Simulation summary

formula, symmetry, system, theory, remark, result
gallium antimonide, -, zinc atom occupying a gallium lattice site next to a zinc atom occupying a gallium lattice site (Zn_Ga–Zn_Ga), hybrid DFT (HSE06), -, net spin moment (charge -2) 0 μB
monoclinic hafnium oxide, -, interstitial lithium next to a nitrogen atom occupying an oxygen lattice site (Li_i–N_O), hybrid DFT (HSE06), N_O–Li_i(+5) may not be converged, net spin moment (charge +5) 1 μB
4H-SiC, P63mc, Al on Si's site next to interstitial F, hybrid DFT (HSE06), -, net spin moment (charge 0) 0 μB; net spin moment (charge -2) 0 μB
diamond (carbon), -, interstitial hydrogen next to a substitutional boron impurity (H_i–B_C), hybrid DFT (HSE06), -, net spin moment (charge 0) 0 μB; net spin moment (charge -1) 1 μB; net spin moment (charge -2) 0 μB